Computed values

Compound & Symmetry & Case & Method & Remark & Result & observed \\
\hline
MgGa$_2$N$_2$ & R$\bar{3}$m, no. 166 & temperature: 300 & Boltzmann equation in r2SCAN & - & mean lattice thermal conductivity at 300 K by the Boltzmann equation in r2SCAN 23.02 W/(m K); lattice thermal conductivity in r2SCAN at 300 K in the worst direction 23.0 W/(m K); ratio of the lattice thermal conductivity in r2SCAN at 300 K in the best direction to that in the worst 1; mean width of the phonons, as a share of their frequency, in r2SCAN at 300 K 1.4 %; share of the lattice thermal conductivity that is tunnelling between modes at 300 K by the Boltzmann equation in r2SCAN 0.72 % & - \\
BeSiS$_3$ & C222$_1$, no. 20 & temperature: 300 & Boltzmann equation in r2SCAN & - & mean lattice thermal conductivity at 300 K by the Boltzmann equation in r2SCAN 23.43 W/(m K); lattice thermal conductivity in r2SCAN at 300 K in the worst direction 16.4 W/(m K); ratio of the best direction's lattice thermal conductivity to the worst's at 300 K by the Boltzmann equation in r2SCAN 1.67; mean width of the phonons, as a share of their frequency, at 300 K by the Boltzmann equation in r2SCAN 0.49 %; share of the lattice thermal conductivity that is tunnelling between modes at 300 K by the Boltzmann equation in r2SCAN 0.51 % & - \\
c-boron nitride & - & temperature: 300, grain: 20 & Boltzmann equation in r2SCAN & - & mean lattice thermal conductivity at 300 K by the Boltzmann equation in r2SCAN 849.69 W/(m K); lattice thermal conductivity in its worst direction at 300 K by the Boltzmann equation in r2SCAN 849.69 W/(m K); ratio of the best direction's lattice thermal conductivity to the worst's at 300 K by the Boltzmann equation in r2SCAN 1.00; mean width of the phonons, as a share of their frequency, at 300 K by the Boltzmann equation in r2SCAN 0.00 %; share of the lattice thermal conductivity that is tunnelling between modes at 300 K by the Boltzmann equation in r2SCAN 0.00 %; mean lattice thermal conductivity in r2SCAN at 300 K in grains of 20 nm 68.3 W/(m K) & thermal conductivity = 7.6 W/(cm K) (zincblende, 298 K) \\
scheelite-type bismuth arsenate & - & temperature: 300 & Boltzmann equation in r2SCAN & - & mean lattice thermal conductivity at 300 K by the Boltzmann equation in r2SCAN 2.60 W/(m K); lattice thermal conductivity in its worst direction at 300 K by the Boltzmann equation in r2SCAN 2.00 W/(m K); ratio of the best direction's lattice thermal conductivity to the worst's at 300 K by the Boltzmann equation in r2SCAN 1.45; mean width of the phonons, as a share of their frequency, at 300 K by the Boltzmann equation in r2SCAN 2.59 %; share of the lattice thermal conductivity that is tunnelling between modes at 300 K by the Boltzmann equation in r2SCAN 12.60 % & - \\
BaSr$_3$Zn$_4$Sn$_{19}$ & R3m, no. 160 & temperature: 300 & Boltzmann equation in r2SCAN+rVV10 & - & mean lattice thermal conductivity at 300 K by the Boltzmann equation in r2SCAN 0.34 W/(m K); lattice thermal conductivity in its worst direction at 300 K by the Boltzmann equation in r2SCAN 0.33 W/(m K); ratio of the best direction's lattice thermal conductivity to the worst's at 300 K by the Boltzmann equation in r2SCAN 1.08; mean width of the phonons, as a share of their frequency, in r2SCAN with dispersion forces at 300 K 4.7 %; share of the lattice thermal conductivity that is tunnelling between modes in r2SCAN with dispersion forces at 300 K 48 % & - \\
Y$_3$AgCuAuTe$_6$ & P3, no. 143 & temperature: 300 & Boltzmann equation in r2SCAN & - & mean lattice thermal conductivity at 300 K by the Boltzmann equation in r2SCAN 0.58 W/(m K); lattice thermal conductivity in its worst direction at 300 K by the Boltzmann equation in r2SCAN 0.46 W/(m K); ratio of the best direction's lattice thermal conductivity to the worst's at 300 K by the Boltzmann equation in r2SCAN 1.38; mean width of the phonons, as a share of their frequency, at 300 K by the Boltzmann equation in r2SCAN 7.40 %; share of the lattice thermal conductivity that is tunnelling between modes at 300 K by the Boltzmann equation in r2SCAN 30.22 % & - \\
CsMoF$_4$ & P2$_1$/c, no. 14 & temperature: 300 & Boltzmann equation in r2SCAN & without scattering by spins & mean lattice thermal conductivity at 300 K by the Boltzmann equation in r2SCAN 0.64 W/(m K); lattice thermal conductivity in its worst direction at 300 K by the Boltzmann equation in r2SCAN 0.48 W/(m K); ratio of the best direction's lattice thermal conductivity to the worst's at 300 K by the Boltzmann equation in r2SCAN 1.55 & - \\
AcCoC$_2$ & P4$_1$, no. 76 & temperature: 300 & Boltzmann equation in r2SCAN+rVV10 & - & mean lattice thermal conductivity at 300 K by the Boltzmann equation in r2SCAN 10.71 W/(m K); lattice thermal conductivity in its worst direction at 300 K by the Boltzmann equation in r2SCAN 9.43 W/(m K); ratio of the best direction's lattice thermal conductivity to the worst's at 300 K by the Boltzmann equation in r2SCAN 1.20; mean width of the phonons, as a share of their frequency, at 300 K by the Boltzmann equation in r2SCAN 1.02 %; share of the lattice thermal conductivity that is tunnelling between modes at 300 K by the Boltzmann equation in r2SCAN 1.29 % & - \\
Cu$_2$SiTe$_3$ & Pnnm, no. 58 & temperature: 300 & Boltzmann equation in r2SCAN & - & mean lattice thermal conductivity at 300 K by the Boltzmann equation in r2SCAN 1.64 W/(m K); lattice thermal conductivity in its worst direction at 300 K by the Boltzmann equation in r2SCAN 1.37 W/(m K); ratio of the best direction's lattice thermal conductivity to the worst's at 300 K by the Boltzmann equation in r2SCAN 1.51; mean width of the phonons, as a share of their frequency, at 300 K by the Boltzmann equation in r2SCAN 3.59 %; share of the lattice thermal conductivity that is tunnelling between modes at 300 K by the Boltzmann equation in r2SCAN 9.03 % & - \\
Be2SiS4 & P21 & temperature: 300 & Boltzmann equation in r2SCAN+rVV10 & - & mean lattice thermal conductivity at 300 K by the Boltzmann equation in r2SCAN 14.53 W/(m K); lattice thermal conductivity in r2SCAN with dispersion forces at 300 K in the worst direction 8.92 W/(m K); ratio of the lattice thermal conductivity in r2SCAN with dispersion forces at 300 K in the best direction to that in the worst 2.3; mean width of the phonons, as a share of their frequency, in r2SCAN with dispersion forces at 300 K 0.4 %; share of the lattice thermal conductivity that is tunnelling between modes at 300 K by the Boltzmann equation in r2SCAN 2.13 % & - \\
cristobalite-type boron arsenate & I$\bar{4}$, no. 82 & temperature: 300, grain: 20 & Boltzmann equation in r2SCAN & - & mean lattice thermal conductivity at 300 K by the Boltzmann equation in r2SCAN 42.35 W/(m K); lattice thermal conductivity in its worst direction at 300 K by the Boltzmann equation in r2SCAN 37.35 W/(m K); ratio of the best direction's lattice thermal conductivity to the worst's at 300 K by the Boltzmann equation in r2SCAN 1.20; mean width of the phonons, as a share of their frequency, at 300 K by the Boltzmann equation in r2SCAN 0.69 %; share of the lattice thermal conductivity that is tunnelling between modes at 300 K by the Boltzmann equation in r2SCAN 0.23 %; mean lattice thermal conductivity in r2SCAN at 300 K in grains of 20 nm 9.9 W/(m K) & - \\
LaAlTeO6 & P312 & temperature: 300 & Boltzmann equation in r2SCAN & - & mean lattice thermal conductivity at 300 K by the Boltzmann equation in r2SCAN 8.31 W/(m K); lattice thermal conductivity in its worst direction at 300 K by the Boltzmann equation in r2SCAN 7.26 W/(m K); ratio of the best direction's lattice thermal conductivity to the worst's at 300 K by the Boltzmann equation in r2SCAN 1.22; mean width of the phonons, as a share of their frequency, at 300 K by the Boltzmann equation in r2SCAN 1.13 %; share of the lattice thermal conductivity that is tunnelling between modes at 300 K by the Boltzmann equation in r2SCAN 2.21 % & - \\
ZnRh2Se4 & Fd-3m & temperature: 300 & Boltzmann equation in r2SCAN+rVV10 & - & mean lattice thermal conductivity at 300 K by the Boltzmann equation in r2SCAN 14.87 W/(m K); lattice thermal conductivity in its worst direction at 300 K by the Boltzmann equation in r2SCAN 14.87 W/(m K); ratio of the best direction's lattice thermal conductivity to the worst's at 300 K by the Boltzmann equation in r2SCAN 1.00; mean width of the phonons, as a share of their frequency, at 300 K by the Boltzmann equation in r2SCAN 0.60 %; share of the lattice thermal conductivity that is tunnelling between modes at 300 K by the Boltzmann equation in r2SCAN 2.00 % & - \\
BeGa$_2$O$_4$ & I$\bar{4}$2d, no. 122 & temperature: 300 & Boltzmann equation in r2SCAN & - & mean lattice thermal conductivity at 300 K by the Boltzmann equation in r2SCAN 24.54 W/(m K); lattice thermal conductivity in r2SCAN at 300 K in the worst direction 24.0 W/(m K); ratio of the best direction's lattice thermal conductivity to the worst's at 300 K by the Boltzmann equation in r2SCAN 1.07; mean width of the phonons, as a share of their frequency, at 300 K by the Boltzmann equation in r2SCAN 0.63 %; share of the lattice thermal conductivity that is tunnelling between modes at 300 K by the Boltzmann equation in r2SCAN 1.48 % & - \\
YTiSbO$_6$ & P312, no. 149 & temperature: 300 & Boltzmann equation in r2SCAN & - & mean lattice thermal conductivity at 300 K by the Boltzmann equation in r2SCAN 8.44 W/(m K); lattice thermal conductivity in r2SCAN at 300 K in the worst direction 7.40 W/(m K); ratio of the best direction's lattice thermal conductivity to the worst's at 300 K by the Boltzmann equation in r2SCAN 1.20; mean width of the phonons, as a share of their frequency, at 300 K by the Boltzmann equation in r2SCAN 1.71 %; share of the lattice thermal conductivity that is tunnelling between modes at 300 K by the Boltzmann equation in r2SCAN 3.03 % & - \\
CdSi7P2 & I-4m2 & temperature: 300 & Boltzmann equation in r2SCAN+rVV10 & - & mean lattice thermal conductivity at 300 K by the Boltzmann equation in r2SCAN 22.64 W/(m K); lattice thermal conductivity in r2SCAN with dispersion forces at 300 K in the worst direction 9.56 W/(m K); ratio of the lattice thermal conductivity in r2SCAN with dispersion forces at 300 K in the best direction to that in the worst 3.1; mean width of the phonons, as a share of their frequency, in r2SCAN with dispersion forces at 300 K 0.6 %; share of the lattice thermal conductivity that is tunnelling between modes at 300 K by the Boltzmann equation in r2SCAN 0.59 % & - \\
ScSbO$_4$ & Cmmm, no. 65 & temperature: 300 & Boltzmann equation in r2SCAN & - & mean lattice thermal conductivity at 300 K by the Boltzmann equation in r2SCAN 34.33 W/(m K); lattice thermal conductivity in its worst direction at 300 K by the Boltzmann equation in r2SCAN 20.08 W/(m K); ratio of the best direction's lattice thermal conductivity to the worst's at 300 K by the Boltzmann equation in r2SCAN 2.61; mean width of the phonons, as a share of their frequency, at 300 K by the Boltzmann equation in r2SCAN 0.90 %; share of the lattice thermal conductivity that is tunnelling between modes at 300 K by the Boltzmann equation in r2SCAN 1.00 % & - \\
jadeite (NaAlSi$_2$O$_6$) & C2/c, no. 15 & temperature: 300 & Boltzmann equation in r2SCAN & - & mean lattice thermal conductivity at 300 K by the Boltzmann equation in r2SCAN 9.52 W/(m K); lattice thermal conductivity in r2SCAN at 300 K in the worst direction 8.10 W/(m K); ratio of the best direction's lattice thermal conductivity to the worst's at 300 K by the Boltzmann equation in r2SCAN 1.52; mean width of the phonons, as a share of their frequency, at 300 K by the Boltzmann equation in r2SCAN 1.32 %; share of the lattice thermal conductivity that is tunnelling between modes at 300 K by the Boltzmann equation in r2SCAN 6.34 % & thermal conductivity = 4.6 W/(m K) (jadeite, 298 K, natural) \\
chalcopyrite silver indium telluride & - & temperature: 300 & Boltzmann equation in r2SCAN & - & mean lattice thermal conductivity at 300 K by the Boltzmann equation in r2SCAN 1.84 W/(m K); lattice thermal conductivity in its worst direction at 300 K by the Boltzmann equation in r2SCAN 1.78 W/(m K); ratio of the best direction's lattice thermal conductivity to the worst's at 300 K by the Boltzmann equation in r2SCAN 1.11; mean width of the phonons, as a share of their frequency, at 300 K by the Boltzmann equation in r2SCAN 5.20 %; share of the lattice thermal conductivity that is tunnelling between modes at 300 K by the Boltzmann equation in r2SCAN 5.00 % & thermal conductivity = 0.8 W/(m K) (chalcopyrite, polycrystal, total thermal conductivity) \\
ordered K$_{0.5}$Na$_{0.5}$GaSb$_4$ & Pmn2$_1$, no. 31 & temperature: 300 & Boltzmann equation in r2SCAN+rVV10 & - & mean lattice thermal conductivity at 300 K by the Boltzmann equation in r2SCAN 0.78 W/(m K); lattice thermal conductivity in its worst direction at 300 K by the Boltzmann equation in r2SCAN 0.37 W/(m K); ratio of the best direction's lattice thermal conductivity to the worst's at 300 K by the Boltzmann equation in r2SCAN 4.29; mean width of the phonons, as a share of their frequency, at 300 K by the Boltzmann equation in r2SCAN 3.17 %; share of the lattice thermal conductivity that is tunnelling between modes at 300 K by the Boltzmann equation in r2SCAN 13.82 % & - \\
CuNb3O8 & P-1 & temperature: 300 & Boltzmann equation in r2SCAN & - & mean lattice thermal conductivity at 300 K by the Boltzmann equation in r2SCAN 5.79 W/(m K); lattice thermal conductivity in r2SCAN at 300 K in the worst direction 2.75 W/(m K); ratio of the lattice thermal conductivity in r2SCAN at 300 K in the best direction to that in the worst 2.9; mean width of the phonons, as a share of their frequency, in r2SCAN at 300 K 2.5 %; share of the lattice thermal conductivity that is tunnelling between modes at 300 K by the Boltzmann equation in r2SCAN 10.43 % & - \\
AlN (aluminum nitride) & - & temperature: 300 & Boltzmann equation in r2SCAN & - & mean lattice thermal conductivity at 300 K by the Boltzmann equation in r2SCAN 336.69 W/(m K); lattice thermal conductivity in r2SCAN at 300 K in the worst direction 312 W/(m K); ratio of the best direction's lattice thermal conductivity to the worst's at 300 K by the Boltzmann equation in r2SCAN 1.12; mean width of the phonons, as a share of their frequency, at 300 K by the Boltzmann equation in r2SCAN 0.20 %; share of the lattice thermal conductivity that is tunnelling between modes at 300 K by the Boltzmann equation in r2SCAN 0.00 % & thermal conductivity = 180 W/(m K) (ceramic, sintered) \\
ordered AgIn$_{0.5}$Ga$_{0.5}$TeSe & C2, no. 5 & temperature: 300 & Boltzmann equation in r2SCAN & - & mean lattice thermal conductivity at 300 K by the Boltzmann equation in r2SCAN 0.69 W/(m K); lattice thermal conductivity in its worst direction at 300 K by the Boltzmann equation in r2SCAN 0.63 W/(m K); ratio of the best direction's lattice thermal conductivity to the worst's at 300 K by the Boltzmann equation in r2SCAN 1.21; mean width of the phonons, as a share of their frequency, at 300 K by the Boltzmann equation in r2SCAN 6.19 %; share of the lattice thermal conductivity that is tunnelling between modes at 300 K by the Boltzmann equation in r2SCAN 14.75 % & - \\
spinel MgRh$_2$O$_4$ & - & temperature: 300 & Boltzmann equation in r2SCAN & - & mean lattice thermal conductivity at 300 K by the Boltzmann equation in r2SCAN 55.97 W/(m K); lattice thermal conductivity in its worst direction at 300 K by the Boltzmann equation in r2SCAN 55.97 W/(m K); ratio of the best direction's lattice thermal conductivity to the worst's at 300 K by the Boltzmann equation in r2SCAN 1.00; mean width of the phonons, as a share of their frequency, at 300 K by the Boltzmann equation in r2SCAN 0.46 %; share of the lattice thermal conductivity that is tunnelling between modes at 300 K by the Boltzmann equation in r2SCAN 0.70 % & - \\